Simulation summary

rhombohedral ordered Mg0.2Hg0.4Zn0.4Se (space group R3m) by PET-OMat-S (machine-learned potential) => elastic constant C44 15.40 GPa, Poisson's ratio (Hill average) 0.334, longitudinal speed of sound in a polycrystal 3.464 km/s, transverse speed of sound in a polycrystal 1.728 km/s, elastic Debye temperature 192.2 K
tetragonal GaMgPd (space group I4mm) by PET-OMat-S (machine-learned potential) => elastic constant C44 62.61 GPa, Poisson's ratio (Hill average) 0.314
tetragonal Ni4Ta (space group I4/m) by EAM (force field) => elastic constant C44 117.0 GPa, Poisson's ratio (Hill average) 0.322, longitudinal speed of sound in a polycrystal 5.205 km/s, transverse speed of sound in a polycrystal 2.667 km/s, elastic Debye temperature 392.1 K
Ti2RuNi2Pt5 (space group P4/mmm) by PET-OMat-S (machine-learned potential) => elastic constant C44 108.7 GPa, Poisson's ratio (Hill average) 0.315, longitudinal speed of sound in a polycrystal 4.686 km/s, transverse speed of sound in a polycrystal 2.437 km/s, elastic Debye temperature 333.6 K
hexagonal BCo6Ge2 (space group P-62m) by PET-OMat-S (machine-learned potential) => elastic constant C44 114.6 GPa, Poisson's ratio (Hill average) 0.311, longitudinal speed of sound in a polycrystal 5.860 km/s, transverse speed of sound in a polycrystal 3.068 km/s, elastic Debye temperature 461.6 K
Ta3WFe2 (space group P4/mmm) by MACE-MPA-0 (machine-learned potential) => elastic constant C44 65.73 GPa, Poisson's ratio (Hill average) 0.344, longitudinal speed of sound in a polycrystal 4.800 km/s, transverse speed of sound in a polycrystal 2.344 km/s, elastic Debye temperature 315.2 K
tetragonal Cu2GeSrTe4 (space group I-42m) by PBEsol => elastic constant C44 2.31 GPa, Poisson's ratio (Hill average) 0.418
tetragonal AlPt5 (space group P4/mmm) by PET-OMat-S (machine-learned potential) => elastic constant C44 78.89 GPa, Poisson's ratio (Hill average) 0.365, longitudinal speed of sound in a polycrystal 4.113 km/s, transverse speed of sound in a polycrystal 1.895 km/s, elastic Debye temperature 256.4 K
tetragonal CeORuSb (space group P4/nmm), on the lattice of CeRuAsO by MACE-MPA-0 (machine-learned potential) => elastic constant C44 79.68 GPa, Poisson's ratio (Hill average) 0.349, longitudinal speed of sound in a polycrystal 5.166 km/s, transverse speed of sound in a polycrystal 2.490 km/s, elastic Debye temperature 325.2 K
tetragonal C4SZr8 (space group P-4m2) by SevenNet-l3i5 (machine-learned potential) => elastic constant C44 56.53 GPa, Poisson's ratio (Hill average) 0.291, longitudinal speed of sound in a polycrystal 6.709 km/s, transverse speed of sound in a polycrystal 3.640 km/s, elastic Debye temperature 469.4 K
ThRhSb (space group F-43m) by r2SCAN => elastic constant C44 37.21 GPa, Poisson's ratio (Hill average) 0.326, longitudinal speed of sound in a polycrystal 4.259 km/s, transverse speed of sound in a polycrystal 2.163 km/s, elastic Debye temperature 246.5 K
tetragonal ordered Mg0.5Cd0.5Zn2Rh4Sn (space group I4/mmm), on the lattice of MgCdRh8Zn4Ge2 by SevenNet-l3i5 (machine-learned potential) => elastic constant C44 83.29 GPa, Poisson's ratio (Hill average) 0.402, longitudinal speed of sound in a polycrystal 5.186 km/s, transverse speed of sound in a polycrystal 2.101 km/s, elastic Debye temperature 291.5 K
rhombohedral Al4HfNi2Pt (space group R3m) by SevenNet-0 (machine-learned potential) => elastic constant C44 31.59 GPa, Poisson's ratio (Hill average) 0.380, longitudinal speed of sound in a polycrystal 4.489 km/s, transverse speed of sound in a polycrystal 1.978 km/s, elastic Debye temperature 271.5 K
rhombohedral Fe5MnNi (space group R3m) by MEAM (force field) => elastic constant C44 37.11 GPa, Poisson's ratio (Hill average) 0.370, longitudinal speed of sound in a polycrystal 5.419 km/s, transverse speed of sound in a polycrystal 2.458 km/s, elastic Debye temperature 362.6 K
rhombohedral Cr4V3 (space group R-3) by MACE-MPA-0 (machine-learned potential) => elastic constant C44 132.6 GPa, Poisson's ratio (Hill average) 0.331, longitudinal speed of sound in a polycrystal 7.358 km/s, transverse speed of sound in a polycrystal 3.701 km/s, elastic Debye temperature 534.1 K
rhombohedral ordered Cd0.2Hg0.4Zn0.4Se (space group R3m) by PBEsol => elastic constant C44 15.64 GPa, Poisson's ratio (Hill average) 0.353, longitudinal speed of sound in a polycrystal 3.446 km/s, transverse speed of sound in a polycrystal 1.641 km/s, elastic Debye temperature 185.4 K
tetragonal CGa2S (space group I-42d), on the lattice of Al2CS by SevenNet-l3i5 (machine-learned potential) => elastic constant C44 67.23 GPa, Poisson's ratio (Hill average) 0.327, longitudinal speed of sound in a polycrystal 5.885 km/s, transverse speed of sound in a polycrystal 2.982 km/s, elastic Debye temperature 398.5 K
tetragonal Au4In2Sr (space group I4/mmm) by PET-MAD-S 1.6 (machine-learned potential) => elastic constant C44 5.98 GPa, Poisson's ratio (Hill average) 0.409, longitudinal speed of sound in a polycrystal 2.760 km/s, transverse speed of sound in a polycrystal 1.085 km/s, elastic Debye temperature 131.5 K
ScTaMoIr (space group F-43m), on the lattice of TiTaMoIr by r2SCAN => elastic constant C44 95.62 GPa, Poisson's ratio (Hill average) 0.315, longitudinal speed of sound in a polycrystal 5.418 km/s, transverse speed of sound in a polycrystal 2.814 km/s, elastic Debye temperature 374.7 K
tetragonal Ta5Zr2 (space group I4/mmm) by PET-OMAD-S (machine-learned potential) => elastic constant C44 30.19 GPa, Poisson's ratio (Hill average) 0.411, longitudinal speed of sound in a polycrystal 3.413 km/s, transverse speed of sound in a polycrystal 1.330 km/s, elastic Debye temperature 168.5 K
hexagonal CoMnP (space group P-62m), on the lattice of MnRhP by SevenNet-l3i5 (machine-learned potential) => elastic constant C44 54.89 GPa, Poisson's ratio (Hill average) 0.274, longitudinal speed of sound in a polycrystal 5.429 km/s, transverse speed of sound in a polycrystal 3.027 km/s, elastic Debye temperature 430.1 K
Ga2Al5As4Bi3 (space group R3m) by PBEsol => elastic constant C44 24.83 GPa, Poisson's ratio (Hill average) 0.282, longitudinal speed of sound in a polycrystal 4.145 km/s, transverse speed of sound in a polycrystal 2.284 km/s, elastic Debye temperature 254.3 K
cubic CoPbRhTi (space group F-43m) by HISS (remark: not the ground state) => elastic constant C44 80.80 GPa, largest spin moment on one atom 1.884 μB, Poisson's ratio (Hill average) 0.352, longitudinal speed of sound in a polycrystal 4.689 km/s, transverse speed of sound in a polycrystal 2.240 km/s, elastic Debye temperature 300.1 K
tetragonal ordered Hg0.5Cd0.5Te (space group P-4m2) by MACE-MPA-0 (machine-learned potential) => elastic constant C44 18.81 GPa, Poisson's ratio (Hill average) 0.334, longitudinal speed of sound in a polycrystal 2.868 km/s, transverse speed of sound in a polycrystal 1.433 km/s, elastic Debye temperature 143.7 K
tetragonal Ni4Ti3 (space group I4/mmm) by EAM (force field) (remark: doubtful: it relaxed to a cell whose proportions differ from the given one's by over 8%) => elastic constant C44 83.32 GPa, Poisson's ratio (Hill average) 0.353
tetragonal CoMg4STe4 (space group I-4) by PET-OMat-S (machine-learned potential) => elastic constant C44 20.37 GPa, Poisson's ratio (Hill average) 0.336, longitudinal speed of sound in a polycrystal 3.957 km/s, transverse speed of sound in a polycrystal 1.967 km/s, elastic Debye temperature 210.8 K
stumpflite (PtSb) by PET-OMat-S (machine-learned potential) => elastic constant C44 18.24 GPa, Poisson's ratio (Hill average) 0.406, longitudinal speed of sound in a polycrystal 3.488 km/s, transverse speed of sound in a polycrystal 1.389 km/s, elastic Debye temperature 168.9 K
rhombohedral Co3GaMn2S8 (space group R-3m) by r2SCAN (remark: not the ground state) => elastic constant C44 40.08 GPa, largest spin moment on one atom 4.156 μB, Poisson's ratio (Hill average) 0.298, longitudinal speed of sound in a polycrystal 6.126 km/s, transverse speed of sound in a polycrystal 3.287 km/s, elastic Debye temperature 426.3 K
tetragonal ReV8 (space group I4/mmm) by MACE-MPA-0 (machine-learned potential) => elastic constant C44 35.97 GPa, Poisson's ratio (Hill average) 0.386, longitudinal speed of sound in a polycrystal 5.908 km/s, transverse speed of sound in a polycrystal 2.547 km/s, elastic Debye temperature 359.3 K
cubic GaLiNbRh (space group F-43m) by r2SCAN => elastic constant C44 119.8 GPa, Poisson's ratio (Hill average) 0.287, longitudinal speed of sound in a polycrystal 5.861 km/s, transverse speed of sound in a polycrystal 3.206 km/s, elastic Debye temperature 439.7 K
tetragonal AuCu3 (space group P4/nmm) by PET-MAD-S 1.6 (machine-learned potential) => elastic constant C44 68.29 GPa, Poisson's ratio (Hill average) 0.408
tetragonal Cd2Zr (space group I41/amd) by PET-OMat-S (machine-learned potential) => elastic constant C44 43.28 GPa, Poisson's ratio (Hill average) 0.329, longitudinal speed of sound in a polycrystal 3.930 km/s, transverse speed of sound in a polycrystal 1.983 km/s, elastic Debye temperature 236.9 K